DFT results

Ni2Si5 (No. 123); DFT (PBE); energy of formation -0.10 eV/atom
titanium dioxide (TiO2), two-dimensional crystal; TPSS; energy of formation -2.96 eV/atom
Zn2CdMgSe4 (No. 8); r2SCAN meta-GGA (remark: doubtful: it includes the strain energy of another functional's geometry); energy of formation -0.96 eV/atom
α-tin monoselenide (No. 62); r²SCAN+rVV10; energy of formation -0.48 eV/atom; vs expt.: formation enthalpy -88.7 kJ/mol, or -0.46 eV/atom (298.15 K)
InAl3Cd2Se8 (No. 5); PET-MAD-S 1.6 (machine-learned potential); energy of formation -0.92 eV/atom
Zr2MoN3 (No. 164); DFT (PBE); energy of formation -1.20 eV/atom
AlGaIn2N4 (No. 160); SevenNet-l3i5 (machine-learned potential); energy of formation -0.36 eV/atom
FeYTe3 (No. 221); DFT (PBE); energy of formation -0.13 eV/atom
ordered W0.5Mo0.5O3 (No. 123); r2SCAN meta-GGA; energy of formation -2.11 eV/atom
ZnNa2GeO4 (No. 25); revPBE; energy of formation -1.31 eV/atom
Co3SeSn2S (R3m); DFT (PBEsol); energy of formation -0.37 eV/atom
Al2Ga2Ba (No. 44); r²SCAN+D3(BJ) (remark: doubtful: it includes the strain energy of another functional's geometry); energy of formation -0.39 eV/atom
silver niobate (AgNbO3) (No. 161); DFT (PBE) (remark: doubtful: it includes the strain energy of another functional's geometry); energy of formation -1.85 eV/atom
B6N5As (No. 8); rev-vdW-DF2; energy of formation -0.82 eV/atom
Sn2RbKO3 (No. 166); DFT-LDA; energy of formation -1.69 eV/atom
beryllium silicon nitride (BeSiN2) (No. 187); rev-vdW-DF2; energy of formation -0.29 eV/atom
CdSnO2 (No. 36); DFT-LDA (remark: doubtful: it includes the strain energy of another functional's geometry); energy of formation -1.32 eV/atom
ordered CdSe0.2Te0.8 (No. 160); revPBE (remark: doubtful: it includes the strain energy of another functional's geometry); energy of formation -0.48 eV/atom
ordered Mg0.4Zn0.6O (No. 8); SCAN (remark: doubtful: it includes the strain energy of another functional's geometry); energy of formation -2.17 eV/atom
Ti2HfCN2 (C2/m); DFT (PBEsol); energy of formation -1.64 eV/atom
Sc2Sn2SeTe4 (No. 8); DFT (PBE); energy of formation -0.81 eV/atom
AlYSe3 (No. 167); AM05 (remark: doubtful: it includes the strain energy of another functional's geometry); energy of formation -1.23 eV/atom
copper stannate (CuSnO3) (No. 155); MACE-MPA-0 (machine-learned potential); energy of formation -1.22 eV/atom
GaBNSb (No. 156); DFT-LDA (remark: doubtful: it includes the strain energy of another functional's geometry); energy of formation -0.06 eV/atom
Al3B5N8 (No. 25); rev-vdW-DF2; energy of formation -0.97 eV/atom
AgIrO3 (No. 227); MACE-MPA-0 (machine-learned potential); energy of formation -0.64 eV/atom
ZrGeTe4 (No. 36); optB88-vdW (remark: doubtful: it includes the strain energy of another functional's geometry); energy of formation -0.51 eV/atom
NbTaSrBa3O9 (No. 156); DFT (PBE) (remark: doubtful: it includes the strain energy of another functional's geometry); energy of formation -2.94 eV/atom
Mg3Zn5Te8 (Pm); r2SCAN meta-GGA (remark: doubtful: it includes the strain energy of another functional's geometry); energy of formation -0.68 eV/atom
Nb3CP2 (R32); PET-OMat-S (machine-learned potential); energy of formation -0.55 eV/atom
GaInK2Cl6 (No. 225); SevenNet-0 (machine-learned potential); energy of formation -1.44 eV/atom
Cr5B2Si (No. 140); DFT (PBE); energy of formation -0.39 eV/atom